C (Fd$\bar{3}$m), one-dimensional strain normal to (100), laterally clamped
functional: r2SCAN meta-GGA
bond length d of the most stretched C–C pair at a tensile strain of 15%: 1.622 Å
bond length d of the most stretched C–C pair at a tensile strain of 18%: 1.639 Å
bond length d of the most stretched C–C pair at a tensile strain of 21%: 1.656 Å
bond length d of the most stretched C–C pair at a tensile strain of 24%: 1.673 Å
bond length d of the most stretched C–C pair at a tensile strain of 27%: 1.691 Å
bond length d of the most stretched C–C pair at a tensile strain of 30%: 1.709 Å